Relaxed structures from a DFT study of Ge on Si's site next to Ge on Si's site in SiC (P63mc); 4H polytype, on the Si site with 4 C at 1.89 to 1.90 Å

They can include metastable forms, forms that only their symmetry keeps from distorting, and reference structures, such as a clean host or a free molecule. Many lattices were held, and may come from another functional. Learned potentials proposed many of the starting structures, and made any amorphous part.

A supercell with the defect (80 C, 2 Ge and 78 Si atoms), relaxed in r2SCAN:
160
Lattice="-6.1558 10.6622 0 7.6948 -2.6655 -10.0772 -12.3116 -5.3311 0" pbc="T T T"
Si -3.07 -5.335 -10.061
Si -6.155 0.007 -10.062
Si 6.15 -0.003 -10.064
Si 4.612 2.661 -10.064
Si -4.609 -2.662 -10.046
C -6.159 -5.331 -8.181
C -3.073 -5.332 -8.177
C -7.697 -2.667 -8.181
C -4.611 -2.662 -8.167
C -1.538 -2.665 -8.187
C 1.539 -2.666 -8.188
C 4.615 -2.664 -8.191
C -9.232 0.001 -8.191
C -6.155 0.005 -8.178
C -3.079 0 -8.189
C -0.001 0 -8.188
C 3.076 -0.001 -8.192
C -10.771 2.668 -8.191
C -7.695 2.666 -8.188
C -4.619 2.665 -8.191
C -1.54 2.666 -8.189
C 1.539 2.664 -8.191
C -6.157 5.332 -8.189
C -3.078 5.331 -8.188
C 0.001 5.332 -8.19
Si -4.617 -6.219 -7.555
Si -6.156 -3.553 -7.551
Si 0 -3.554 -7.557
Si -7.695 -0.888 -7.555
Si -1.54 -0.888 -7.557
Si 1.538 -0.888 -7.558
Si 4.614 -0.886 -7.559
Si -9.234 1.777 -7.558
Si -6.158 1.779 -7.553
Si -3.082 1.776 -7.561
Si -0.001 1.777 -7.559
Si 3.078 1.774 -7.559
Si -7.693 4.441 -7.552
Si -4.62 4.441 -7.562
Si -1.539 4.443 -7.559
Si 1.542 4.442 -7.563
Si -3.079 7.109 -7.559
Si 0 7.113 -7.563
Si -3.074 -3.554 -7.548
Si -4.616 -0.885 -7.549
C -7.696 -6.212 -5.67
C -9.228 -3.558 -5.67
C -6.153 -3.552 -5.66
C -3.075 -3.553 -5.656
C -10.767 -0.892 -5.672
C -7.694 -0.889 -5.662
C -4.618 -0.887 -5.657
C -1.54 -0.888 -5.662
C 1.538 -0.888 -5.663
C -12.312 1.785 -5.672
C -9.236 1.777 -5.663
C -6.161 1.777 -5.661
C -3.087 1.774 -5.67
C -0.001 1.778 -5.663
C -10.773 4.445 -5.661
C -7.697 4.442 -5.659
C -4.625 4.439 -5.671
C -1.54 4.444 -5.663
C -6.156 7.108 -5.662
C -3.078 7.109 -5.663
Si -1.55 2.661 -5.051
Si 1.55 2.66 -5.052
Si -3.088 5.326 -5.051
Si 0.01 5.337 -5.063
Si -1.539 8.01 -5.051
Si -6.155 -5.328 -5.039
Si -7.692 -2.666 -5.039
Si -4.615 -2.664 -5.036
Si -1.537 -2.664 -5.036
Si -9.232 -0.001 -5.04
Si -6.157 0 -5.037
Si -3.079 -0.001 -5.038
Si 0 0.002 -5.038
Si 3.079 0.001 -5.04
Si -10.773 2.669 -5.04
Si -7.698 2.665 -5.037
Si -4.623 2.663 -5.041
Si -9.233 5.332 -5.036
Si -6.159 5.33 -5.039
Si -4.617 7.997 -5.038
C -9.231 -5.33 -3.152
C -10.71 -2.703 -3.176
C -7.682 -2.667 -3.151
C -12.253 0.033 -3.199
C -1.598 2.633 -3.173
C -13.851 2.738 -3.176
C -4.636 2.654 -3.152
C -12.306 5.341 -3.151
C -6.167 5.329 -3.15
C -3.136 5.296 -3.173
C -4.612 -2.665 -3.148
C -9.224 -0.002 -3.15
C -6.157 -0.004 -3.149
C -3.083 -0.009 -3.15
C 0.001 0.002 -3.149
C -10.77 2.675 -3.15
C -7.701 2.663 -3.149
C -9.235 5.334 -3.148
C -7.692 7.997 -3.148
C -4.615 7.995 -3.149
Si -10.761 -4.452 -2.521
Si -7.691 -4.442 -2.52
Ge -12.301 -1.789 -2.519
Si -9.215 -1.782 -2.521
Si -6.15 -1.779 -2.518
Si -3.077 -1.78 -2.518
Ge -13.855 0.901 -2.519
Si -10.752 0.9 -2.522
Si -7.691 0.886 -2.518
Si -4.621 0.881 -2.52
Si -1.549 0.877 -2.52
Si -3.104 3.538 -2.522
Si -15.391 3.567 -2.521
Si -12.306 3.571 -2.521
Si -9.233 3.558 -2.518
Si -6.165 3.551 -2.52
Si -10.77 6.223 -2.518
Si -7.698 6.22 -2.519
Si -4.632 6.215 -2.52
Si -6.154 8.885 -2.518
C -10.77 -4.441 -0.625
C -12.31 -1.776 -0.553
C -9.233 -1.778 -0.624
C -6.154 -1.778 -0.623
C -13.848 0.888 -0.553
C -10.772 0.888 -0.624
C -7.694 0.888 -0.623
C -4.617 0.887 -0.625
C -1.538 0.89 -0.624
C -15.387 3.554 -0.625
C -12.311 3.554 -0.625
C -9.233 3.554 -0.623
C -6.157 3.553 -0.626
C -3.078 3.553 -0.625
C -13.85 6.22 -0.625
C -10.772 6.22 -0.623
C -7.694 6.22 -0.624
C -4.616 6.218 -0.625
C -9.232 8.885 -0.624
C -6.154 8.886 -0.623
Si -7.694 -2.666 0
Si -9.233 -0.001 0.001
Si -6.156 -0.001 0
Si -3.079 0 -0.001
Si 0.002 0.001 -0.002
Si -10.773 2.666 0
Si -7.695 2.665 0
Si -4.619 2.664 -0.002
Si -15.388 5.331 0
Si -12.312 5.331 -0.001
Si -9.234 5.331 0
Si -6.157 5.33 -0.002
Si -10.772 7.996 0
Si -7.694 7.997 0
Si -4.615 7.996 -0.002
